DFT results

r2SCAN+rVV10 predicts that Fm-3m Pd(100) on P63/mmc AuSn(10-10) has a W_sep of 2.94 J/m², a shortest distance across the interface of 2.53 Å and a contact potential difference Φ(film) − Φ(substrate) of 0.722 eV.
r2SCAN+rVV10 gives CaNb2O6 (010) on a MgTiO3 (01-12) substrate, lattice match 2 a W_sep of 1.84 J/m², a shortest distance across the interface of 1.93 Å and an interfacial dipole shift of 0.669 eV.
r2SCAN+rVV10 predicts that P63/mmc SrCuAs(10-10) on P63/mmc MoTe2(0001) has a W_sep of 0.481 J/m², a shortest distance across the interface of 2.47 Å and an interfacial dipole shift of -0.515 eV.
r2SCAN+rVV10 gives V2GaC (0001) on a Ru (10-11) substrate, lattice match 2 a W_sep of 6.36 J/m², a shortest distance across the interface of 2.34 Å and a contact potential difference Φ(film) − Φ(substrate) of -0.224 eV.
r2SCAN+rVV10 predicts that Bi2Te3 (0001) on a Fe2O3 (0001) substrate has a W_sep of 0.535 J/m², a shortest distance across the interface of 2.68 Å and an interfacial dipole shift of 0.0841 eV.
r2SCAN+rVV10 gives P-3m1 PtSe2(0001) on P4/mmm MnAl(001) a W_sep of 1.52 J/m², a shortest distance across the interface of 2.36 Å and a contact potential difference Φ(film) − Φ(substrate) of 1.12 eV.
r2SCAN+rVV10 gives SnWO4 (010) on an InF3 (01-12) substrate a W_sep of 0.715 J/m², a shortest distance across the interface of 2.23 Å and an interfacial dipole shift of -2.40 eV.
r2SCAN+rVV10 predicts that RbCaF3 (100) on a BaSnO3 (100) substrate has a W_sep of 1.27 J/m², a shortest distance across the interface of 2.05 Å and an interfacial dipole shift of -1.16 eV.
r2SCAN+rVV10 predicts that Fm-3m Al(100) on Pm-3m CsPbCl3(100) (remark: this method failed a lab check: work of separation) has a W_sep of 0.348 J/m².
r2SCAN+rVV10 predicts that Pt3Si (11-1) on a tetragonal BaTiO3 (100) substrate, lattice match 2 (remark: this method failed a lab check: work of separation) has a W_sep of 1.44 J/m².
r2SCAN+rVV10 gives ZnGa2O4 (100) on a MoO3 (100) substrate a W_sep of 0.654 J/m², a shortest distance across the interface of 1.85 Å and an interfacial dipole shift of 0.131 eV.
r2SCAN+rVV10 predicts that GaAs (110) on a CaIn2P2 (10-10) substrate has a W_sep of 0.351 J/m², a shortest distance across the interface of 2.78 Å and an interfacial dipole shift of 0.363 eV.
r2SCAN+rVV10 predicts that BiOI (001) on a ZrSiO4 (110) substrate has a W_sep of 0.194 J/m², a shortest distance across the interface of 3.28 Å and an interfacial dipole shift of 0.0221 eV.
r2SCAN+rVV10 gives PrCuS2 (001) on a CuGaS2 (101) substrate a W_sep of 0.955 J/m², a shortest distance across the interface of 2.27 Å and an interfacial dipole shift of -0.891 eV.
r2SCAN+rVV10 predicts that SrY2O4 (100) on a hexagonal CdS (10-10) substrate has a W_sep of 0.527 J/m², a shortest distance across the interface of 2.16 Å and an interfacial dipole shift of -1.21 eV.
r2SCAN+rVV10 predicts that a Co (0001)/ZnAl2O4 (001) (spinel type) stack (remark: this method failed a lab check: a work of adhesion's change between two substrates) has a W_sep of 1.06 J/m², a work of adhesion (limited to the metal's work of cohesion) of 1.06 J/m² and a Young's contact angle of 126 degrees.